Simulation summary

compound  system  theory  remark  defect U_eff, charge state +1 [eV]
amorphous HfAl2O5  Se on O's site, mean over sites  HSE06  this method failed its lab check; a learned potential made the glass  -0.33